DFT results

Task: estimate the scalar-relativistic r²SCAN result for a pair of neutral Fe and Ir atoms in vacuum (lowest electronic state found, positive if the Ir end is positive).
Answer: electric dipole moment at an internuclear distance of 0.3 Å -1.26 D, electric dipole moment at an internuclear distance of 0.35 Å -1.30 D, electric dipole moment at an internuclear distance of 0.4 Å 0.77 D, electric dipole moment at an internuclear distance of 0.45 Å 1.43 D, electric dipole moment at an internuclear distance of 0.5 Å 2.42 D and electric dipole moment at an internuclear distance of 0.6 Å 2.22 D